Calculated properties

r²SCAN gives IrNb5 [Cmmm] (under 4 GPa) a unit cell dimension a of 4.542 Å, a unit-cell parameter b of 9.746 Å, a cell parameter along the c axis of 4.569 Å, a mass per unit volume of 10.78 g/cm3 and a mean nearest-neighbour distance of 2.780 Å.
PBEsol gives wurtzite BrLi [P63mc] (under 1.5 GPa) a unit cell dimension a of 4.056 Å, a cell parameter along the c axis of 6.460 Å, a mass per unit volume of 3.134 g/cm3, a mean nearest-neighbour distance of 2.462 Å, a minimum distance from Br to its nearest neighbors of 2.462 Å and a largest Br–ligand distance in the first coordination shell of 2.470 Å. In the lab, BrLi (NaCl structure, Fm-3m) at ambient pressure shows a density of 3.464 g/cm³.
r²SCAN gives Cd3S2Se4Zn3 [Pm] ((001) in-plane biaxial strain of +1.6%) a unit cell dimension a of 7.222 Å, a unit-cell parameter b of 4.157 Å, a cell parameter along the c axis of 10.01 Å, a mass per unit volume of 5.047 g/cm3, a mean nearest-neighbour distance of 2.470 Å and a minimum distance from Cd to its nearest neighbors of 2.549 Å.
HSE06 gives Al3As7Ga4 [R3] (under 4 GPa) a unit cell dimension a of 10.45 Å, a cell parameter along the c axis of 9.676 Å, a mass per unit volume of 4.813 g/cm3, a mean nearest-neighbour distance of 2.418 Å, a minimum distance from Al to its nearest neighbors of 2.417 Å and a largest Al–ligand distance in the first coordination shell of 2.418 Å.